Crystal; Case; Method; Remark; Harmonic ν(O-H) [cm-1]; O–H bond length [angstrom]; net charge on H by Bader partitioning [e]
interstitial H in amorphous InGaZnO4 of low density (5.24 g/cm³); charge +1, as a hydroxyl whose O is bonded to Ga at 2.02 Å, In at 2.06 Å, with the next O 1.69 Å from H; r2SCAN; "a learned potential made the glass; this method's wavenumbers just missed their lab check"; 3336; 0.981; 0.62